According to HSE06 hybrid DFT, SrAl2GeO6 (P2_1/c) has a calculated band gap of 5.60 eV.
According to HSE06 hybrid DFT, RbLuF4 (P2_1/c) has a calculated band gap of 8.79 eV.